{"compound": "Y₄CrOS₆", "space_group": "Pmn2₁, #31", "system": "(110) surface plane, outermost layer half a layer of Cr, subsurface 2 S", "method": "r²SCAN", "surface formation energy [J m⁻²]": 0.72}
{"compound": "CdₓPb₁₋ₓSe (x = 0.944)", "space_group": "P6₃mc, #186", "system": "random substitutional alloy", "method": "r2SCAN+rVV10", "heat of mixing [meV atom⁻¹]": 13.7, "interaction parameter Ω [eV per shared site]": 0.523, "ρ [g/cc]": 5.67, "relative volume deviation from Vegard's law [%]": -0.1}
{"compound": "ZrF₄", "space_group": "P2₁/c, #14", "system": "Zr self-interstitial", "method": "r2SCAN with HSE06 band edges", "remark": "further charges may be stable", "0–0 transition energy for hole capture starting from charge state +2 [eV]": 5.58, "relaxation energy for hole capture in charge state +2 [eV]": 1.41, "free-to-bound emission peak (radiative hole capture, initial q = +2) [eV]": 4.17, "PL FWHM (300 K, hole capture, initial charge +2) [eV]": 0.73}
{"compound": "La₂MgNiO₆", "space_group": "R3̄, #148", "method": "r2SCAN with HSE06 band edges", "remark": "only lower bounds", "p-type doping limit above the VBM [eV]": 0.92, "n-type doping limit (E_CBM − E_F) [eV]": 0.23}
{"compound": "Mg₂CdS₃", "space_group": "Fdd2, #43", "system": "(010) surface plane, outermost layer MgCdS₂, subsurface S", "method": "r²SCAN", "surface formation energy [J m⁻²]": 0.58}
{"compound": "K₂PtBr₄", "space_group": "P4/mmm, #123", "system": "(110) surface plane, outermost layer half a layer of K, subsurface Br, from the bulk band edges", "method": "r2SCAN+rVV10", "ionization potential [eV]": 4.60}
{"compound": "MoCoB", "space_group": "I4/mcm, #140", "system": "random substitutional alloy", "method": "r²SCAN", "heat of formation [eV/atom]": -0.13}
{"compound": "Rb₂SnAs₂", "space_group": "Ibam, #72", "system": "(130) surface plane, outermost layer Rb, subsurface half a layer of As and As", "method": "r2SCAN+rVV10", "outward displacement of the outermost Rb atoms relative to the slab centre [Å]": -0.04}
{"compound": "KSi₂P₃", "space_group": "C2/c, #15", "system": "P-on-Si antisite, on the 8f position with (x, y, z) = (0.22, 0.44, 0.63)", "method": "r2SCAN with HSE06 band edges", "(0/+1) donor level above the valence band [eV]": 1.60, "(0/+1) donor level below the conduction band [eV]": 0.08}
{"compound": "edgarbaileyite (Hg₆Si₂O₇)", "system": "N-for-O substitution, 4i, frac. coords. 0.19 0 0.88, atomic μ fixed by the host's decomposition phases", "method": "r2SCAN with HSE06 band edges", "formation energy (charge 0, Fermi level at VBM) [eV]": 4.35, "formation energy (charge -1, Fermi level at VBM) [eV]": 5.27}
{"compound": "BaMnS₂", "space_group": "Cmcm, #63", "system": "(100) surface plane, outermost layer BaMnS₂, subsurface BaMnS₂, from the bulk band edges", "method": "HSE", "ionization potential [eV]": 5.24}
{"compound": "Ba3P2", "space_group": "I-42d", "system": "(110) surface, ending in half a plane of P over Ba, from the bulk band edges", "method": "r2SCAN+rVV10", "ionization potential [eV]": 3.07}
{"compound": "alpha-MoO3", "space_group": "Pnma", "method": "r2SCAN+rVV10 with HSE06 band edges", "p-type doping limit above the VBM [eV]": 1.20}
{"compound": "LaGeS3", "space_group": "P21/c", "system": "(001) surface, ending in S over GeS, from the bulk band edges", "method": "r²SCAN", "ionization potential [eV]": 6.08}
{"compound": "alpha-Al₂O₃", "space_group": "R3̄c, #167", "system": "Cu interstitial defect", "method": "r2SCAN with HSE06 band edges", "number of unpaired electrons in the +3 charge state": 2, "number of unpaired electrons in the +2 charge state": 1, "number of unpaired electrons in the +1 charge state": 0.00, "number of unpaired electrons in the 0 charge state": 1, "number of unpaired electrons in the -1 charge state": 0.00}
{"compound": "chalcopyrite BeSiAs₂", "system": "neutral Be vacancy, at the Be-rich extreme", "method": "r²SCAN", "unrelaxed E_form [eV]": 2.98, "ΔM_tot [μB]": 0.0}